{"compound": "F₁₂Ga₃K₂Li", "space_group": "#166", "method": "r²SCAN", "Li quadrupolar coupling constant C_Q (absolute value) [MHz]": 0.047, "highest Li NQR frequency [MHz]": 0.024, "V_zz at the Ga nucleus [×10²¹ V/m²]": -8.98, "Ga-site field-gradient asymmetry parameter": 0.06, "Ga quadrupolar coupling constant C_Q (absolute value) [MHz]": 37.1, "highest Ga NQR frequency [MHz]": 18.6}
{"compound": "AgF₆YZn", "space_group": "#163", "method": "r²SCAN", "Zn quadrupolar coupling constant C_Q (absolute value) [MHz]": 4.30, "highest Zn NQR frequency [MHz]": 1.29, "V_zz at the F nucleus [×10²¹ V/m²]": 4.51, "F-site field-gradient asymmetry parameter": 0.94}
{"compound": "zirconium disulfide (ZrS₂)", "space_group": "#166", "method": "r²SCAN+rVV10", "S quadrupolar coupling constant C_Q (absolute value) [MHz]": 0.358, "highest S NQR frequency [MHz]": 0.179}
{"compound": "As₃CsHf₂O₁₂", "space_group": "#167", "method": "r²SCAN", "Hf quadrupolar coupling constant C_Q (absolute value) [MHz]": 528, "highest Hf NQR frequency [MHz]": 113, "V_zz at the As nucleus [×10²¹ V/m²]": -2.01, "As-site field-gradient asymmetry parameter": 0.23, "As quadrupolar coupling constant C_Q (absolute value) [MHz]": 15.1, "highest As NQR frequency [MHz]": 7.62}
{"compound": "chromium vanadate-III", "method": "r²SCAN+U", "V quadrupolar coupling constant C_Q (absolute value) [MHz]": 2.46, "highest V NQR frequency [MHz]": 0.526}
{"compound": "CuF₆MgRh", "space_group": "#102", "method": "r²SCAN", "Mg quadrupolar coupling constant C_Q (absolute value) [MHz]": 3.44, "highest Mg NQR frequency [MHz]": 1.01, "V_zz at the Rh nucleus [×10²¹ V/m²]": 3.55, "Rh-site field-gradient asymmetry parameter": 0.32}
{"compound": "GeRuSe", "space_group": "#31", "method": "r²SCAN", "Ru quadrupolar coupling constant C_Q (absolute value) [MHz]": 158, "highest Ru NQR frequency [MHz]": 42.4, "V_zz at the Se nucleus [×10²¹ V/m²]": -12.2, "Se-site field-gradient asymmetry parameter": 0.97}
{"compound": "Nb₂PdRu", "space_group": "#123", "method": "r²SCAN", "Ru quadrupolar coupling constant C_Q (absolute value) [MHz]": 24.3, "highest Ru NQR frequency [MHz]": 7.28, "V_zz at the Pd nucleus [×10²¹ V/m²]": 2.25, "Pd-site field-gradient asymmetry parameter": 0.00, "Pd quadrupolar coupling constant C_Q (absolute value) [MHz]": 35.9, "highest Pd NQR frequency [MHz]": 10.8}
{"compound": "Th2CoNiSi4", "space_group": "Amm2", "method": "r²SCAN", "Ni quadrupolar coupling constant C_Q (absolute value) [MHz]": 0.291, "highest Ni NQR frequency [MHz]": 0.149}
{"compound": "CaCuSn", "space_group": "#62", "method": "r²SCAN", "Cu quadrupolar coupling constant C_Q (absolute value) [MHz]": 11.7, "highest Cu NQR frequency [MHz]": 5.86, "V_zz at the Sn nucleus [×10²¹ V/m²]": 12.5, "Sn-site field-gradient asymmetry parameter": 0.11}
{"compound": "Al₄Ga₃InSr₂", "space_group": "#115", "method": "r²SCAN", "In quadrupolar coupling constant C_Q (absolute value) [MHz]": 208, "highest In NQR frequency [MHz]": 34.6}
{"compound": "ferroelectric cesium dihydrogen arsenate", "method": "r²SCAN", "H quadrupolar coupling constant C_Q (absolute value) [MHz]": 0.139, "highest H NQR frequency [MHz]": 0.109, "V_zz at the As nucleus [×10²¹ V/m²]": -9.60, "As-site field-gradient asymmetry parameter": 0.58, "As quadrupolar coupling constant C_Q (absolute value) [MHz]": 72.2, "highest As NQR frequency [MHz]": 38.1}
{"compound": "AgBaCuSb₂", "space_group": "#119", "method": "r²SCAN+rVV10", "Cu quadrupolar coupling constant C_Q (absolute value) [MHz]": 3.52, "highest Cu NQR frequency [MHz]": 1.76, "V_zz at the Ag nucleus [×10²¹ V/m²]": -1.21, "Ag-site field-gradient asymmetry parameter": 0.00, "V_zz at the Sb nucleus [×10²¹ V/m²]": 30.1, "Sb-site field-gradient asymmetry parameter": 0.06}
{"compound": "SrHfS3", "space_group": "R3c", "method": "r²SCAN", "Hf quadrupolar coupling constant C_Q (absolute value) [MHz]": 236, "highest Hf NQR frequency [MHz]": 50.6, "V_zz at the S nucleus [×10²¹ V/m²]": 2.40, "S-site field-gradient asymmetry parameter": 0.80, "S quadrupolar coupling constant C_Q (absolute value) [MHz]": 4.03, "highest S NQR frequency [MHz]": 2.22}
{"compound": "Ti2In2C", "space_group": "R-3m", "method": "r²SCAN", "In quadrupolar coupling constant C_Q (absolute value) [MHz]": 369, "highest In NQR frequency [MHz]": 61.5, "V_zz at the C nucleus [×10²¹ V/m²]": 0.21, "C-site field-gradient asymmetry parameter": 0.00}
{"compound": "Cl₁₈Nb₆Zr", "space_group": "#148", "method": "r²SCAN+rVV10", "Nb quadrupolar coupling constant C_Q (absolute value) [MHz]": 12.0, "highest Nb NQR frequency [MHz]": 2.00}
{"compound": "Eu₂LaRh", "space_group": "#63", "method": "r²SCAN", "Eu quadrupolar coupling constant C_Q (absolute value) [MHz]": 131, "highest Eu NQR frequency [MHz]": 38.9, "V_zz at the Rh nucleus [×10²¹ V/m²]": -13.0, "Rh-site field-gradient asymmetry parameter": 0.37}
{"compound": "AlCuPdSr", "space_group": "#160", "method": "r²SCAN", "Pd quadrupolar coupling constant C_Q (absolute value) [MHz]": 143, "highest Pd NQR frequency [MHz]": 42.8, "V_zz at the Cu nucleus [×10²¹ V/m²]": 6.22, "Cu-site field-gradient asymmetry parameter": 0.00, "Cu quadrupolar coupling constant C_Q (absolute value) [MHz]": 33.1, "highest Cu NQR frequency [MHz]": 16.5}
{"compound": "AsPZr", "space_group": "#129", "method": "r²SCAN", "As quadrupolar coupling constant C_Q (absolute value) [MHz]": 39.2, "highest As NQR frequency [MHz]": 19.6, "V_zz at the P nucleus [×10²¹ V/m²]": -10.0, "P-site field-gradient asymmetry parameter": 0.00}
{"compound": "BaGe₂Ni₂", "space_group": "#63", "method": "r²SCAN", "Ni quadrupolar coupling constant C_Q (absolute value) [MHz]": 11.9, "highest Ni NQR frequency [MHz]": 6.01, "V_zz at the Ge nucleus [×10²¹ V/m²]": 10.2, "Ge-site field-gradient asymmetry parameter": 0.42, "Ge quadrupolar coupling constant C_Q (absolute value) [MHz]": 48.5, "highest Ge NQR frequency [MHz]": 7.97}
{"compound": "K₂Sc₂Se₆Sn", "space_group": "#12", "method": "r²SCAN+rVV10", "Sc quadrupolar coupling constant C_Q (absolute value) [MHz]": 1.01, "highest Sc NQR frequency [MHz]": 0.208, "V_zz at the Sn nucleus [×10²¹ V/m²]": -3.37, "Sn-site field-gradient asymmetry parameter": 0.45}
{"compound": "CaGa₂Zn", "space_group": "#63", "method": "r²SCAN", "Zn quadrupolar coupling constant C_Q (absolute value) [MHz]": 2.27, "highest Zn NQR frequency [MHz]": 0.666, "V_zz at the Ga nucleus [×10²¹ V/m²]": 2.40, "Ga-site field-gradient asymmetry parameter": 0.93, "Ga quadrupolar coupling constant C_Q (absolute value) [MHz]": 9.91, "highest Ga NQR frequency [MHz]": 5.62}
{"compound": "CsSe₃TbZn", "space_group": "#63", "method": "r²SCAN+rVV10", "Zn quadrupolar coupling constant C_Q (absolute value) [MHz]": 11.3, "highest Zn NQR frequency [MHz]": 3.38}
{"compound": "C₄H₇CuNO₅", "space_group": "#14", "method": "r²SCAN+rVV10", "Cu quadrupolar coupling constant C_Q (absolute value) [MHz]": 70.6, "highest Cu NQR frequency [MHz]": 36.1}